| Crystal | Symmetry | Case | Method | Remark | Strain component in the direction normal to (001) [%] |
|---|---|---|---|---|---|
| Pd3As | I-4 | +2% biaxial strain in the (001) plane | DFT (r2SCAN) | - | -2.714 |
| SnPbBa2O6 | No. 123 | ε_biax = +0.5% in the (001) plane | DFT (r2SCAN) | - | -0.280 |
| CrCs2Cl4 | No. 139 | ε_biax = -1% in the (001) plane | DFT-PBEsol | - | 0.578 |
| SnTi2Pb3O9 | No. 99 | ε_biax = -1.5% in the (001) plane | DFT-PBEsol | - | 5.155 |
| layered perovskite MnK2F4 | - | ε_biax = -1% in the (001) plane | DFT-PBEsol | - | 0.763 |
| CsAgO | I4/mmm | +1% biaxial strain in the (001) plane | DFT-PBE | - | -0.737 |
| anatase-type ZrO2 | I41/amd | -1.5% biaxial strain in the (001) plane | DFT-PBEsol | - | 2.044 |
| β′-AgZn | Pm-3m | -2% biaxial strain in the (001) plane | DFT (r2SCAN) | doubtful | 3.183 |
| Sn2PbBaO6 | No. 121 | ε_biax = +3% in the (001) plane | DFT-PBE | - | -2.077 |
| MgAg2GeTe4 | I-4 | -1.6% biaxial strain in the (001) plane | DFT-PBEsol | - | 2.208 |
| Al5Ga2InN8 | No. 111 | ε_biax = -1.5% in the (001) plane | DFT-PBE | - | 1.613 |
| ScGeSe2I | No. 119 | ε_biax = -0.8% in the (001) plane | DFT-PBEsol | - | 0.562 |
| PbTa2SiGe4 | No. 111 | ε_biax = +1% in the (001) plane | DFT-PBE | - | -1.356 |
| TiNbO4 | I-4m2 | -0.8% biaxial strain in the (001) plane | DFT-PBE | - | 1.266 |
| Al2YLaO6 | No. 121 | ε_biax = -3.6% in the (001) plane | DFT-PBEsol | - | 2.922 |
| stannite-type ZnCu2GeTe4 | - | ε_biax = +1% in the (001) plane | DFT (r2SCAN) | - | -1.145 |